MS0 run on orthorhombic ordered MnSi₀.₅Ge₁.₅ (Amm2, #38) (remark: not the ground state) finished: net magnetization = 0.33 μB/atom
HSE06 hybrid DFT run on tetragonal Zr₂CrZn(110) slab (P4/mmm, #123), 6.9 Å film finished: net magnetization = 0.50 μB/atom
DFT (PBEsol) run on CrW5Pt2 (P-4m2) finished: net magnetization = 0.10 μB/atom
DFT-LDA run on triclinic Mg₂MnI₃Br₃ (P1, #1) finished: net magnetization = 0.56 μB/atom